First-principles data

HSE predicts that a complex of substitutional Si on the Al site and interstitial H (Si_{Al}–H_{i}) in rhombohedral LaAlO3 (R-3c) has a binding energy (positive if they attract) (Si_Al(+1) + H_i(-1) → Si_Al–H_i(0)) of 0.23 eV.